DFT results

formula, symmetry, theory, result
IrYC2, Amm2, r²SCAN, C–C nearest-neighbor distance 1.36 Å; first-neighbor distance r(Ir–C) 2.06 Å; first-neighbor distance r(Y–C) 2.70 Å
BaAg2Zn2, P-1, r²SCAN, Zn–Zn nearest-neighbor distance 2.54 Å; first-neighbor distance r(Ag–Zn) 2.55 Å; first-neighbor distance r(Ba–Zn) 3.44 Å